Task: estimate the rev-vdW-DF2 result for CCHCHC adsorbed on W(110) (remark: this method missed its lab check).
Answer: formation energy referenced to gas-phase CH4 and H2 2.58 eV

Q: What does LC-ωPBE-D3(BJ)/SMD//B3LYP-D4 give for H2O2-induced Ge–Ge bond oxidation in a Ge(GeH3)2(OH)-GeH3 cluster modeling elemental Ge under aqueous conditions (3 additional explicit water molecules, 1 M etchant, single-step oxidation) (remark: this method missed its lab check; the change with temperature is unreliable; B3LYP-D4 and ωB97M-V disagree, so the saddle may be misplaced; ωB97M-V's barriers for Ge and SiGe are far above those from measured etch rates)?
A: The lg(k/s⁻¹) per bond from Eyring theory at 80 °C and c(etchant) = 1 mol/L is -16.7.

Task: estimate the ωB97M-V//ωB97X-D3(BJ) result for the CHF2 + CN⁺ product channel in the gas-phase dissociation of CHF2CN⁺ (parent molecule: difluoroacetonitrile) (remark: not checked against measurements).
Answer: fragmentation energy at 0 K 5.91 eV

Q: What does r2SCAN+rVV10 give for an unsupported 2-cation-layer Hf0.5Zr0.5O2 (001) slab cleaved from the antipolar Pbca phase (clean slab, Hf and Zr on alternating planes, indexed to a 10.0 × 5.2 × 5.1 Å bulk cell) (remark: not checked against measurements; the film left that phase as it relaxed, and what it became depends on the search)?
A: The surface excess energy per unit area relative to the parent crystal, averaged over both sides is 1.705 J/m², the E − E(bulk monoclinic P21/c) is 1418.5 meV per cation and the size of the vacuum-level shift from one face to the other is 0.64 eV.

Q: What does binary-encounter-Bethe (BEB) theory on Hartree-Fock orbitals with an ωB97M-V threshold give for gaseous MeOH (name: methanol)?
A: The maximum of the total ionization cross section σ_ion(E) for electron collisions is 4.81 Å².

Task: estimate the r2SCAN meta-GGA result for N on O's site next to a vacancy of O in hexagonal La2O3 in P-3m1 (charge -1, on the O site with 6 La at 2.73 Å and the O site with 4 La at 2.37 to 2.45 Å, atom: N with 4 La at 2.33 to 2.39 Å and 3 O at 2.97 Å, part of the defect) (remark: leaves out electrons in basins with no nucleus).
Answer: ground-state Bader charge of N -1.71 e

Q: What does PBE0-D3(BJ)//ωB97X-D3(BJ) give for the gas-phase conversion of Si(CH3)4 to SiCl(CH3)3 via protonolysis by HCl with release of CH4?
A: The ΔHr(T = 298 K) is -113.4 kJ mol⁻¹.

Task: estimate the scalar-relativistic ωB97M-V result for the Os–Au pair (neutral atoms, isolated) (lowest electronic state found, head-on collision, vs. center-of-mass energy) (remark: not checked against measurements; lacks spin-orbit coupling, which matters here).
Answer: turning-point distance for a collision energy of 1 eV 2.044 Å, turning-point distance for a collision energy of 3 eV 1.937 Å, turning-point distance for a collision energy of 10 eV 1.747 Å, turning-point distance for a collision energy of 30 eV 1.518 Å and turning-point distance for a collision energy of 100 eV 1.251 Å

Task: estimate the ωB97M-V/C-PCM//B3LYP-D4 result for the aqueous cleavage of the In-N bond of [In(OH)3-NH2]⁻ (a cluster model of InN in an alkali) by HF with H3O⁺ (1 M pre-complexed etchant, +3 explicit H2O, new metal-ligand bond forms first) (remark: this method missed its lab check; the change with temperature is unreliable; the metal has fewer neighbors than in many solids, so may react far more easily than its film; the metal may hold too few waters; ωB97M-V's barriers on metals are below measured ones).
Answer: log₁₀(k_TST/s⁻¹) per bond (80 °C, [preassociated etchant] = 1 M) 5.5

Q: What does r2SCAN+rVV10 give for bis(ethylcyclopentadienyl)ruthenium adsorbed on a full inhibitor layer of butyltrihydroxysilane (bound by Si(nBu)(OH)3 + H* → SiC4H11O2* + H2O; 2.8 per nm²), less one molecule per cell, on OH-terminated amorphous SiO2 (4.1 OH nm⁻²) (1.45 nm² of surface per supercell) (remark: one patch of a glass that a learned potential made; the slab has a lower form)?
A: The minimum C(molecule)–H(inhibitor) distance is 2.12 Å, the height of the precursor Ru atom above the topmost heavy atom of the undisturbed layer is -1.2 Å and the net charge of the adsorbed molecule by Bader charge analysis is 0.04 e.

Task: estimate the r2SCAN+rVV10 result for an Al_Zr + V_O complex at the (010)-plane 180° domain wall in Pca2₁ orthorhombic ZrO2 (Pbca-like wall with tetragonal mode reversed and polar layers in registry, q = +1, defect pair at (0, 0, 0) and (0.25, -0.25, -0.25) in the nonpolar parent cell, 3-fold coordinated O site, one pair per 54 Å² of wall, wall motion with O passing through the cation plane) (remark: not checked against measurements; the defect partly reverses its neighbours; a lower path may be missing; a well on the path isn't counted; uncorrected for its images' field, which can attract the wall).
Answer: largest overall uphill energy for the domain wall to get past the defect, easier of the two directions 1.145 eV and overall DW propagation barrier across the defect site (harder direction) 1.591 eV

Task: estimate the r2SCAN on HSE06 geometries result for a defect pair of hydrogen in an interstitial position and nitrogen replacing oxygen in beta-gallium(III) oxide (defect charge +1, S = 1/2, O position (3 × Ga, d_avg = 1.87 Å), ~C1 point symmetry) (remark: this charge is never the stable one).
Answer: spin population summed over all Ga atoms -0.02 electrons, spin population summed over all H atoms 0.00 electrons, spin population summed over all N atoms 0.87 electrons and spin population summed over all O atoms 0.15 electrons

Q: What does HSE06 on r2SCAN geometries give for an O atom (bonded to 1 Ga and 2 Zn; to 1 Ga and 3 Zn without the defect; 3.87 Å from the defect) at an O vacancy (charge 0; the missing O was bonded to 1 In, 1 Ga and 2 Zn; nearest metals Ga at 1.7 Å, Zn at 1.8 Å, Zn at 2.3 Å, In at 2.4 Å and Zn at 3.2 Å) in amorphous InGaZnO4 (a-InGaZnO4) (remark: such values missed their lab check; a learned potential made the glass)?
A: The oxygen-17 quadrupolar coupling C_Q is 5.55 MHz.

Q: What does HSE06 on r2SCAN geometries give for interstitial nitrogen atom at a 90° Shockley partial dislocation in silicon (Si) in Fd-3m, no. 227 (Burgers vector 1/6⟨112⟩, line along ⟨110⟩, glide plane (111), core structure: glide set, with the single-period reconstruction, one defect per 15.4 Å of line) (remark: not checked against measurements)?
A: The lowest-formation-energy charge state in the dislocation core, EF at midgap is 0.00 e, the equilibrium charge state q in the bulk for EF = E_VBM + Eg/2 is 0.00 e, the core-site defect level (+1/0) above bulk Ev is 0.14 eV, the core-site defect level (0/-1) above bulk Ev is 0.68 eV, the bulk defect level (+1/0) above Ev is 0.52 eV and the bulk defect level (0/-1) above Ev is 0.87 eV.

Task: estimate the LC-ωPBE-D3(BJ)/SMD//B3LYP-D4 result for the aqueous cleavage of the Si-O bond of SiF3-OSO2OH (a cluster model of SiO2 in sulfuric acid) by H3PO4 (3 extra explicit H2O, [etchant] = 1 M, associative pathway) (remark: this method missed its lab check; the change with temperature is unreliable).
Answer: lg(k/s⁻¹) per bond from Eyring theory at 80 °C and c(etchant) = 1 mol/L 7.6 and lg(k/s⁻¹) per bond from Eyring theory at 160 °C and c(etchant) = 1 mol/L 8.8

Q: What does CCSD(T)//ωB97X-D3(BJ) give for the gas-phase dissociative ionization e⁻ + SiCpCl2 → SiCpCl + Cl⁺ + 2 e⁻ (remark: not checked against measurements)?
A: The thermochemical threshold at 0 K is 15.45 eV.

Task: estimate the r2SCAN meta-GGA result for hydrogen in an interstitial position in titanium aluminum carbide (Ti2AlC) in P63/mmc, no. 194 (other low-energy H site, coordination 3 Ti + 3 Al + 1 C, distance to nearest ideal Ti position 2.07 Å) (remark: not checked against measurements).
Answer: E − E_ref (no ZPE, ref. = most stable site in r2SCAN, with H adjacent to 1 Al + 3 Ti) 0.18 eV

Task: estimate the PBE0-D3(BJ) on r2SCAN+rVV10 geometries result for the reaction Si-O + HF → Si-F + H-O of one molecule with one Si-O bond in amorphous MgSiO3 (at one 1.7 Å bond picked as typical, with the attacked Si bonded to 4 O, and the leaving O to 2 Si and 1 Mg at angles of 110° and 111° to the bond) (remark: barely checked against measurements; a learned potential made the glass; other bonds change too; probably about 0.2 eV too low, to judge by coupled cluster on molecules; the search is unsure in glasses with a metal).
Answer: energy of the activated complex relative to the free gas and the bare glass 1.60 eV and ETS − E(lowest state of the molecule beside the bond) 0.24 eV

Q: What does PBEsol (partly with r2SCAN force constants) + T-matrix and Boltzmann transport give for indium replacing silicon in zinc-blende Ge0.5Si0.5 in F-43m, no. 216 (ordered model, q = -1, n_def = 1×10²⁰ cm⁻³, without phonon-carrier scattering) (remark: the same calculation in r2SCAN missed its lab check on dopants that give free carriers; the real, disordered material conducts heat much less well)?
A: The kL (T = 200 K) is 62.3 W/(m K), the kL (T = 400 K) is 35.3 W/(m K) and the kL (T = 600 K) is 25.6 W/(m K).

Q: What does transition-state theory on r2SCAN+rVV10 give for the reaction Hf-O + H2 → Hf-H + H-O of one molecule with one Hf-O bond in non-crystalline HfO2 (single typical site: bond length 2.2 Å, Hf under attack with 8 O neighbors, departing O with 3 Hf neighbors and angles to the bond of 103° and 144°) (remark: not checked against measurements; a learned potential made the glass; other bonds change too; the search is unsure in glasses with a metal; includes the molecule's move from another atom, where it may react more easily; rough, as the saddle's unstable mode wasn't resolved; the attacked bond doesn't fully break; a higher saddle may lie on the way; no tunnelling or back reaction)?
A: The log10 of the rate constant in s⁻¹ from the pre-reaction complex at 400 °C is -5.1 and the log10 of the rate constant in s⁻¹ from the pre-reaction complex at 900 °C is 2.0.

Q: What does r2SCAN+rVV10 give for an N atom (bonded to 2 C and Ti; one of 4 alike) of gaseous tetrakis(ethylmethylamido)titanium (Ti(NEtMe)4) (free molecule)?
A: The nitrogen–carbon bond length is 1.45 Å and the nitrogen–titanium bond length is 1.91 Å.

Task: estimate the rev-vdW-DF2 on r2SCAN+rVV10 geometries result for one HF molecule on free-standing graphene with a divacancy (remark: r2SCAN+rVV10 missed its lab check on the few such cases measured; the molecule can also react with the sheet).
Answer: energy of the physisorbed state relative to the separated adsorbate and surface -0.172 eV

Q: What does HSE06 on r2SCAN geometries give for an O atom (bonded to 2 In and 1 Zn; 1.65 Å from the defect) at interstitial H (charge +1; as a hydroxyl; nearest metals Zn at 2.5 Å, In at 2.7 Å, In at 2.7 Å, In at 2.7 Å and Zn at 2.9 Å) in amorphous In-Ga-Zn oxide (In:Ga:Zn = 2:1:3) (remark: such values missed their lab check; a learned potential made the glass; includes a lasting rearrangement of the glass)?
A: The oxygen-17 quadrupolar coupling C_Q is -4.07 MHz.

Task: estimate the ωB97X-D3(BJ) result for gaseous AlMe2(SiH3)⁻ (doublet, anion of: dimethyl(silyl)aluminium).
Answer: q_Hirshfeld(Al) 0.06 e, Hirshfeld charge per methyl ligand -0.33 e, total charge of the silyl moiety in the Hirshfeld scheme -0.39 e, Hirshfeld atomic spin population of aluminum 0.71, spin population (Hirshfeld) of each Me ligand 0.07 and Hirshfeld spin population (Nα − Nβ) of the SiH₃ moiety 0.14

Task: estimate the r2SCAN-D4//ωB97X-D3(BJ) result for the gas-phase dissociative electron attachment e⁻ + SiF2(NH3) → SiF2⁻ + NH3 (remark: not checked against measurements).
Answer: thermochemical threshold at 0 K 0.23 eV

Task: estimate the r2SCAN meta-GGA result for the interstitial-interstitial C–H complex in iridium (Ir) in Fm-3m, no. 225 (108-site cell, pair separation 2.88 Å, 2 common host neighbours, C with 6 and H with 6 Ir neighbours).
Answer: change in relaxation volume upon pair formation 0.0 Å3, maximum host-atom displacement 0.11 Å, Bader charge on C -0.61 e, d_min(C-Ir) 2.03 Å, Bader charge on H 0.00 e and d_min(H-Ir) 1.89 Å

Task: estimate the r2SCAN+rVV10 result for the reaction Si-C + HBr → Si-Br + H-C of one molecule with one Si-C bond in amorphous SiCN:H with a hydrogen content of 39 at.% (simulation cell Si36N22C28H54) (at one 1.87 Å bond picked for a low product, with the attacked Si bonded to 1 H, 1 N and 2 C, and the leaving C to 4 Si at angles of 104°, 108° and 129° to the bond) (remark: the glass is a bond-switching model).
Answer: ZPVE contribution to the reactant-complex energy (w.r.t. the infinitely separated molecule and glass) 0.03 eV and zero-point vibrational energy correction to the reaction energy (isolated molecule and bare glass as reactants) 0.15 eV

Task: estimate the r2SCAN+rVV10 result for the reaction OH* + CF3COOH → O2CCF3* + H2O (surface group's replacement) on hydroxylated MgO(111) at a bridging OH density of 13.1 nm⁻² (slab model with a 0.91 nm² lateral cell) (remark: not checked against measurements; a barrierless path may exist; a higher saddle may lie on the way; a lower path may exist; the saddle covers only a later part of the step; the saddle may be that of another motion).
Answer: activation energy from the start of the reaction path 1.02 eV, apparent activation energy (TS relative to the separated reactants) -0.24 eV and reverse barrier from an intermediate 1.12 eV

Task: estimate the optB88-vdW//rev-vdW-DF2 result for scission of surface-bound MoH(CO) into surface-bound MoH and CO on Mo(110) (remark: this method puts whole depositions too far uphill).
Answer: reaction energy E_rxn, non-interacting separate adsorbates 0.50 eV

Task: estimate the ωB97M-V//ωB97X-D3(BJ) result for the gas-phase dissociative electron attachment e⁻ + TeHCl → TeH + Cl⁻ (remark: not checked against measurements).
Answer: thermochemical threshold at 0 K -1.12 eV

Q: What does LC-ωPBE-D3(BJ)/SMD//B3LYP-D4 give for the aqueous cleavage of the Si-Si bond of Si(SiH3)(PH2)(OH)-SiH3 (a cluster model of silicon with phosphorus) by F⁻ (3 extra explicit H2O, [etchant] = 1 M, associative pathway) (remark: this method missed its lab check)?
A: The free energy of the pre-reaction complex with respect to the isolated reactants at 25 °C is 26.7 kJ mol⁻¹, the free energy of the Si–F bond-forming transition state TS1 relative to the isolated reactants at 25 °C is 51.2 kJ mol⁻¹, the G_rel of the 1st intermediate (adduct, T = 25 °C, referenced to separated reactants) is 38.4 kJ mol⁻¹, the G(TS2) − G(separated reactants) for the Si–Si bond-breaking step at 25 °C is 90.4 kJ mol⁻¹, the Gibbs free energy of the second intermediate (bond cleaved, new group on the central atom) relative to the separated reactants at 25 °C is 70.3 kJ mol⁻¹ and the free energy of the H-transfer transition state TS3 relative to the isolated reactants at 25 °C is 71.5 kJ mol⁻¹.

Task: estimate the r2SCAN+rVV10 result for a 6-atom Al cluster on Ru(0001), with a full layer of H in fcc hollows (remark: this method missed its lab check; reactions weren't searched for, so a lower one may exist).
Answer: energy of the configuration with broken surface bonds relative to the lowest-energy intact one -0.91 eV